{"formula": "baddeleyite-type hafnium oxide", "case": "Sn at the Hf position, energetically preferred configuration in each charge state", "xc": "r2SCAN meta-GGA", "remark": "not checked against measurements", "lowest eigenvalue of the elastic dipole tensor in charge state 0 (positive for lattice expansion) [eV]": -1.8, "intermediate eigenvalue of the elastic dipole tensor in charge state 0 (positive for lattice expansion) [eV]": 0.0, "largest eigenvalue of the defect force-dipole tensor at charge 0 (positive when the defect expands the lattice) [eV]": 2.4}
{"formula": "SiI(CH3)3 on Mo(110)", "xc": "optB88-vdW//rev-vdW-DF2", "remark": "the same calculation in rev-vdW-DF2 missed its lab check on binding energies", "harmonic Gibbs free energy of adsorption at 10 Pa and 200 °C [eV]": 0.05, "harmonic Gibbs free energy of adsorption at 10 Pa and 300 °C [eV]": 0.29, "harmonic Gibbs free energy of adsorption at 10 Pa and 400 °C [eV]": 0.53}
{"formula": "gas-phase reaction Pd(dmae)2 → Pd(dmae) + dmae", "case": "dmae: 2-dimethylaminoethoxo", "xc": "PBE0-D3(BJ)", "d(Pd-O) to the leaving ligand in the reactant [Å]": 1.988, "d(Pd-N) to the leaving ligand in the reactant [Å]": 2.057, "cumulative Wiberg-Mayer bond order of the leaving ligand to the remaining fragment": 0.84, "Q_Bader(L), L = leaving ligand, reactant geometry [e]": -0.40, "vertical bond dissociation energy, electronic energy only [kJ mol⁻¹]": 440}
{"formula": "Si(001) 2x1 (rest of the surface covered with Cl)", "case": "reaction SiHCl3(g) → SiCl3* + H* (dissociative adsorption) at the two atoms of one dimer (bare Si and bare Si), simulation cell of area 2.36 nm²", "xc": "transition-state theory on HSE06-D3(BJ)//r²SCAN+rVV10", "remark": "r2SCAN+rVV10 missed its lab check on barriers", "common logarithm of the reaction rate in s⁻¹ per open site under 1 Torr of reactant gas at 400 °C": 1.2, "common logarithm of the reaction rate in s⁻¹ per open site under 1 Torr of reactant gas at 600 °C": 1.2, "common logarithm of the reaction rate in s⁻¹ per open site under 1 Torr of reactant gas at 800 °C": 1.3, "common logarithm of the reaction rate in s⁻¹ per open site under 1 Torr of reactant gas at 1000 °C": 1.4, "log10 k for the surface reaction of the adsorbed reactant (k in s⁻¹, 400 °C)": 7.1, "log10 k for the surface reaction of the adsorbed reactant (k in s⁻¹, 600 °C)": 8.3}